First-principles data

atomic C adsorbed on Al/Ni-terminated NiAl(110) precovered with 4.3 CO per nm², surface cell area 0.94 nm² by rev-vdW-DF2 → net Bader charge on the adsorbate -1.82 e, work function change on adsorption 0.00 eV, highest harmonic wavenumber of the adsorbate 738 cm-1
gaseous In(SiH3)2, name: bis(silyl)indium by PBE0-D3(BJ)//ωB97X-D3(BJ) (remark: not checked against measurements) → vertical ionization energy 6.89 eV, adiabatic ionization energy 6.05 eV, vertical electron affinity 1.23 eV, adiabatic electron affinity 1.95 eV, anion vertical detachment energy 2.41 eV